Task: estimate the r2SCAN+rVV10 result for PbSnAs2 (R3m).
Answer: theoretical lowest direct band-gap energy E_dir 0.537 eV

Q: What does PET-OMat-S (machine-learned potential) give for a 2D sheet of Sn3S4Se2 (uniaxial ΔL/L_0 = -0.75% along the in-plane direction orthogonal to a shortest lattice vector)?
A: The ΔE vs. the undeformed cell is 0.432 meV per atom and the uniaxial stress as force per unit width (positive for tension) is -0.452 N/m.